First-principles data

- bare rutile SnO$_2$(110), ordered monolayer of the carboxylic acid C9H18O2 (R-COOH → RCOO* + H*, R = octyl, H* on a surface anion), coverage 2.33 molecules nm⁻², 1 per surface cell: rev-vdW-DF2 (remark: this kind of calculation missed its lab check; sensitive to the slab's thickness; such changes were mostly too negative) change in work function on coating (the step in the vacuum level, with no band bending) -1.94 eV
- hydroxylated m-ZrO$_2$($\bar{1}$11), 4.5 bridging OH groups per nm², ordered monolayer of the silanetriol C4H12O3Si (O-H* + R-Si(OH)3 → O-Si(OH)2R* + H2O, R = butyl), coverage 2.25 molecules nm⁻², 1 per surface cell: r²SCAN+rVV10 on rev-vdW-DF2 geometries (remark: this kind of calculation missed its lab check; such changes were mostly too negative; the silanes aren't cross-linked; protons moved, so the layer isn't quite the equation's product; includes a rearrangement of the surface) change in work function on coating (the step in the vacuum level, with no band bending) -0.65 eV
- bare Ir(111), ordered monolayer of the thiol C2H6S (R-SH → RS* + ½ H2, R = ethyl), 3.93 molecules per nm², 1 per cell: r²SCAN+rVV10 on rev-vdW-DF2 geometries (remark: this kind of calculation missed its lab check; such changes were mostly too negative) change in work function on coating -1.99 eV
- bare tetragonal SrTiO3(001), TiO2-ended, ordered monolayer of the carboxylic acid C11H5F17O2 (R-COOH → RCOO* + H*, R = 1H,1H,2H,2H-perfluorodecyl, H* on a surface anion), coverage 1.65 molecules nm⁻², 1 per surface cell: optB88-vdW on rev-vdW-DF2 geometries (remark: this kind of calculation missed its lab check; such changes were mostly too negative) change in work function on coating (the step in the vacuum level, with no band bending) -0.67 eV
- bare Pt(111), ordered monolayer of the phosphonic acid C8H19O3P (R-PO(OH)2 → RPO3H* + ½ H2, R = octyl), 4.28 molecules per nm², 2 per cell: rev-vdW-DF2 (remark: this kind of calculation missed its lab check; such changes were mostly too negative; includes a rearrangement of the surface) change in work function on coating -2.25 eV
- clean α-Al$_2$O$_3$(1$\bar{1}$02) surface, ordered monolayer of the amine C10H6F17N (R-NH2 → RNH2*, R = 1H,1H,2H,2H-perfluorodecyl), coverage 2.05 molecules nm⁻², 1 per surface cell: optB88-vdW on rev-vdW-DF2 geometries (remark: this kind of calculation missed its lab check; such changes were mostly too negative) change in work function on coating (the step in the vacuum level, with no band bending) -0.74 eV
- bare wurtzite ZnO(10$\bar{1}$0), ordered monolayer of the carboxylic acid C12H22O2 (R-COOH → RCOO* + H*, R = undec-10-enyl, H* on a surface anion), coverage 3.98 molecules nm⁻², 2 per surface cell: rev-vdW-DF2 (remark: this kind of calculation missed its lab check; such changes were mostly too negative) change in work function on coating (the step in the vacuum level, with no band bending) -0.21 eV
- bare Rh(111) surface, ordered monolayer of the sulfonic acid C18H38O3S (R-SO3H → RSO3* + ½ H2, R = octadecyl), coverage 4.02 molecules nm⁻², 1 per surface cell: r²SCAN+rVV10 on rev-vdW-DF2 geometries (remark: this kind of calculation missed its lab check; such changes were mostly too negative) change in work function on coating -2.61 eV
- bare Al(111) surface, ordered monolayer of the thiol C7H8S (R-SH → RS* + ½ H2, R = benzyl), coverage 4.15 molecules nm⁻², 2 per surface cell: rev-vdW-DF2 (remark: this kind of calculation missed its lab check; such changes were mostly too negative; a thicker slab binds a little more weakly) change in work function on coating -0.75 eV
- bare Ni(111) surface, ordered monolayer of the phosphonic acid C11H26NO3P (R-PO(OH)2 → RPO3H* + ½ H2, R = 11-aminoundecyl), coverage 4.81 molecules nm⁻², 1 per surface cell: optB88-vdW on rev-vdW-DF2 geometries (remark: this kind of calculation missed its lab check; such changes were mostly too negative; noisy by about 0.05 eV) change in work function on coating -1.83 eV
- pristine (110) face of NiAl, ordered monolayer of the phosphonic acid C8H19O3P (R-PO(OH)2 → RPO3* + H2, R = octyl), coverage 3.46 molecules nm⁻², 2 per surface cell: optB88-vdW on rev-vdW-DF2 geometries (remark: this kind of calculation missed its lab check; such changes were mostly too negative; noisy by about 0.05 eV; the molecules pull a cation off the surface, and may etch it) change in work function on coating -1.72 eV